First-principles data

r²SCAN predicts that a neutral P vacancy (site 1 of 3) in In7GaP3As5 (P1) (32-atom cell) has a mean outward relaxation of the nearest neighbours around the defect of -0.184 Å and a maximum host-atom displacement Δr_max of 0.610 Å.
r²SCAN predicts that Sn incorporated on the In sublattice (site 1 of 4) in In₄GaAlSb₆ (C2, monoclinic) (8.33% Sn) (remark: doubtful: the cells may differ in a second way, such as a distortion that only some of them made, so their differences needn't come from the stated change) has a lattice parameter along the a axis of 8.141 Å, a lattice constant b of 24.44 Å, a lattice constant c of 3.184 Å, an average bond length at the dopant site (6 nearest neighbors) of 3.078 Å and a lattice volume change on a per-atom basis of 0.392 %.
PET-OMAD-S (machine-learned potential) gives Nb₄GaGe (P4/mcc, tetragonal) (remark: without LO-TO splitting) an ω_max(Γ) of 286 cm⁻¹.
HSE12s predicts that the (11-20) surface of CsSnSb (P63mc) (6.7 Å film) has a calculated minimum direct band gap of 1.023 eV.
r²SCAN predicts that the (100) surface of Lu2TlF7 (Cmmm) (10.3 Å film) has an electron affinity (EA) of 2.28 eV.
mTASK predicts that a trigonal Na₃InCl₆(0001) slab (6.2 Å film) has an electron affinity (EA) of 1.43 eV.
N12-SX predicts that CaBiO₃ (C2/c, monoclinic) has a calculated widest gap in the density of states around E_F of 1.905 eV and a calculated E_gap (HOMO-LUMO) of 1.905 eV.
HSE06 gives ScZr₂Ni₂ (P4/mbm, tetragonal) (remark: doubtful: it includes the strain energy of another functional's geometry) a ΔH_f of -0.33 eV per atom.
PBEsol predicts that Ti₂Ir (I4/mmm, tetragonal) has a density of states N(E) averaged over approximately E_F ± 0.2 eV of 0.413 states/eV per atom, an average Fermi velocity of 4.657 10⁵ m/s, a G_VRH of 104.6 GPa, a VRH-averaged elastic modulus E of 266.6 GPa, a second-order elastic constant C11 of 324.0 GPa and a second-order elastic constant C12 of 134.8 GPa.
r²SCAN predicts that an Y₅PdIn₄(110) slab (P4/mmm, tetragonal) (7.4 Å film) has a specific surface energy of 0.98 J/m2.
r²SCAN gives Mo incorporated on the Cu sublattice (2-fold site) in paramelaconite (Cu₄O₃) (1 in 16) (remark: doubtful: the result may have an error that comes from the set-up or the analysis) a maximum local spin moment of 1.840 Bohr magnetons.
HSE06 gives a Ba₄Rh₂AuZn(112̄0) slab (P6̄m2, hexagonal) (9.0 Å film) a calculated band gap of 0.00 eV.
EV93 gives a neutral Pd vacancy defect (next to 7 Ag, 1 Mg and 4 Pd) in MgPd₆Ag₅ (C2/m, monoclinic) (36-atom cell) a density of states N(E) averaged over approximately E_F ± 0.4 eV of 0.436 states/eV per atom.
BEEF-vdW gives La incorporated on the Ti sublattice in Ti₃Sn (Pm3̄m, cubic) (1 in 24) an energy of substitution of 1.11 eV.
PBEsol+SOC gives EuMg₂Sb₂ (P3̄m1, trigonal) a density of states N(E) averaged over approximately E_F ± 0.4 eV of 1.122 states/eV per atom, a maximum local spin moment of 6.563 Bohr magnetons and a maximum absolute site-resolved orbital moment m_orb of 0.271 Bohr magnetons.
r2SCAN+SOC predicts that Y₄RuCu₃ (P4/mmm, tetragonal) has a density of states N(E) averaged over approximately E_F ± 0.2 eV of 0.631 states/eV per atom.
r²SCAN predicts that Cd₃Zn₂Se₃S₂ (Cm, monoclinic) has a ΔH_f of -0.80 eV per atom.
GW (G0W0 from PBEsol) gives MgLaNO (Pca2₁, orthorhombic) a calculated band gap of 2.46 eV.
r²SCAN predicts that Cu incorporated on the Ni sublattice (site 2 of 3) in Ni₅Al (Cmmm, orthorhombic) (1 in 30) has a density of states N(E) averaged over approximately E_F ± 0.4 eV of 0.831 states/eV per atom, a spin polarization P close to the Fermi level of -52.27 %, a M_tot per cell of 12.47 Bohr magnetons and a maximum local spin moment of 0.546 Bohr magnetons.
r²SCAN gives a Sc₄RhAu₂Ag(101̄0) slab (R3̄m, rhombohedral) (4.1 Å film) a ⟨d_NN⟩ of 2.668 Å, a slab thickness between the outermost nuclei of 3.163 Å and a shortest interatomic distance d_min of 2.414 Å.
r²SCAN gives the (11-20) surface of MgPt2Zn2Ga2 (R-3m) (4.3 Å film) a ⟨d_NN⟩ of 2.536 Å, a slab thickness between the outermost nuclei of 2.889 Å and a shortest interatomic distance d_min of 2.492 Å.
TASK gives a neutral native Sc interstitial in Y₅Sc₃ (P4mm, tetragonal) (32-atom cell) a density of states N(E) averaged over approximately E_F ± 0.4 eV of 1.407 states/eV per atom.
r2SCAN+rVV10 predicts that Sc₆Al₂O (Fm3̄m, cubic) has a density of states N(E) averaged over approximately E_F ± 0.2 eV of 0.999 states/eV per atom.
HSE06 gives BaSrBiAt (R3m, rhombohedral) a volume of 45.8 Å^3/atom.